Calculated properties

An O atom (in Cl3HOW; bonded to H and W) of the adsorbed product of the step O-WCl4* + H2O → O-WCl3(OH)* + HCl (earlier: WCl5 binds at O-H and loses Cl as HCl) on α-cristobalite SiO₂(101) slab with single (Q3) silanols at a coverage of 4.9 nm⁻² (surface coverage 0.61 nm⁻²) was studied in r2SCAN+rVV10 (remark: the product may have lower forms), where its oxygen–hydrogen bond length equals 0.96 Å, its oxygen–tungsten bond length equals 1.85 Å and its vertical offset Δz from the highest non-H atom of the pre-adsorption surface equals 2.5 Å.